[DFT (LDA)] MgZnO2 [Cmmm]: formation energy = -2.34 eV/atom
[rVV10] Fe2SSe [P21/m] (remark: doubtful): formation energy = -0.38 eV/atom
[PET-MAD-S 1.6 (machine-learned potential)] W2MoN3 [Pmn21]: formation energy = -0.28 eV/atom
[DFT-PBE] Pd3Li [Pm-3m]: formation energy = -0.27 eV/atom
[PW91] Sc5InN6 [C2/m] (remark: doubtful: it includes the strain energy of another functional's geometry): formation energy = -1.58 eV/atom
[revPBE+D3(BJ)] In2SeS [P-3m1]: formation energy = -0.54 eV/atom
[revPBE] TlSrI3 [Cmcm] (remark: doubtful: it includes the strain energy of another functional's geometry): formation energy = -1.34 eV/atom
[DFT-PBEsol] AlIn5WO12 [P1] (remark: doubtful: it includes the strain energy of another functional's geometry): formation energy = -1.94 eV/atom
[PET-OMat-S (machine-learned potential)] Sc2Se2Te [R-3m] (remark: doubtful: it includes the strain energy of another functional's geometry): formation energy = -1.48 eV/atom
[rev-vdW-DF2] Zn3CdCl8 [R-3m]: formation energy = -1.22 eV/atom
[DFT-PBEsol] CrCo3S4Br4, nanosheet (remark: doubtful: it includes the strain energy of another functional's geometry): formation energy = -0.57 eV/atom
[RPBE] KNaSb2O6 [R3]: formation energy = -1.44 eV/atom
[DFT-PBE] NiIn2 [I4/mcm]: formation energy = -0.11 eV/atom
[DFT (LDA)] CsLi3S2 [P-3m1] (remark: doubtful: it includes the strain energy of another functional's geometry): formation energy = -1.10 eV/atom
[PBE+D3(BJ)] Al2B2P3N [Imm2]: formation energy = -0.25 eV/atom
[DFT-r2SCAN] Sc2GaAlN4 [I-4] (remark: doubtful: it includes the strain energy of another functional's geometry): formation energy = -1.40 eV/atom
[DFT-PBEsol] LiCaMg3B3N6 [R-3m]: formation energy = -0.93 eV/atom
[DFT (LDA)] C15 KBi2 (remark: doubtful: it includes the strain energy of another functional's geometry): formation energy = -0.37 eV/atom
[PBE+D3(BJ)] WMo3S8 [Pm], nanosheet, 1 ML: formation energy = -0.90 eV/atom
[LAK] BiSbSn2O7 [Imma] (remark: doubtful: it includes the strain energy of another functional's geometry): formation energy = -1.68 eV/atom
[SCAN] Hg3Sb2S2Cl8 [C2/m] (remark: doubtful: it includes the strain energy of another functional's geometry): formation energy = -0.76 eV/atom
[DFT-PBE] MgZn3Si4N8 [R-3m]: formation energy = -0.46 eV/atom
[DFT-PBE] CaNiGeH [P4/nmm] (remark: doubtful: it includes the strain energy of another functional's geometry): formation energy = -0.51 eV/atom
[PET-OMAD-S+D3(BJ) (machine-learned potential)] Hf2SnS6 [C2/m]: formation energy = -1.31 eV/atom